First-principles data

HSE run on α-quartz SiO2, point defect Ir(Si), charge -1, spin 1, about C2 symmetry, nucleus: Si with 4 O at 1.60 to 1.62 Å, 3.03 Å from the atom with the most spin, mean of 2 alike (remark: the isotropic part lacks core polarization) finished: ²⁹Si isotropic hf coupling (Axx + Ayy + Azz)/3 = 3.34 MHz, ²⁹Si dipolar hyperfine coupling T (A∥ = a_iso + 2T) = -0.51 MHz
rev-vdW-DF2 run on WS2 multilayer (N = 5) with AbA BcB CbC BcB AbA layer registry, stacking written from the bottom layer up, anion sites capitalized (remark: not checked against measurements; this method probably binds layers somewhat too strongly) finished: layer-layer binding energy per vdW interface = 22.71 meV/Å^2
r2SCAN with HSE06 band edges run on rhombohedral BaTiO3, point defect S(O) (remark: a further charge may be stable) finished: highest stable charge state = 4 e, q_min (lowest stable charge state) = 0.00 e
PBEsol on r2SCAN geometries run on Ni atom dissolved interstitially in amorphous SiOCN with 11% H content, charge state 0, averaged over the lowest-energy site in each cell (remark: not checked against measurements; the glass is a bond-switching model) finished: heat of solution relative to bulk Ni = 1.32 eV, solution energy with a gas-phase Ni atom as reference = -4.14 eV